hydroxylated m-ZrO₂(001) [7.5 bridging OH nm⁻², 1.9 OH nm⁻² → F], lateral cell area of 1.07 nm²; r2SCAN+rVV10; number of broken back bonds in the cell 0
bare tetragonal SrTiO₃(001), TiO₂-ended, after 2.5 O per nm² were each replaced by 2 F, lateral cell area of 1.21 nm²; r2SCAN+rVV10; number of broken back bonds in the cell 0
GaN(101̄0) terminated by one NH₂ per top Ga and one H per top N, loaded with 8.1 HF/nm², lateral cell area of 0.99 nm²; r2SCAN+rVV10; number of broken back bonds in the cell 0